Computed values

HSE06 hybrid DFT gives CsAgTe3 [No. 15] a theoretical band gap of 0.84 eV.
r2SCAN meta-GGA predicts that CsCaP [P4/nmm] has a formation energy of -0.99 eV per atom.
DFT (PBEsol) gives a (10-10)-oriented Sc2RuAl3 surface [No. 194] a surface energy of 1.54 J/m².
r²SCAN+rVV10 gives Ba2F5 [No. 72] a bulk modulus of 66 GPa.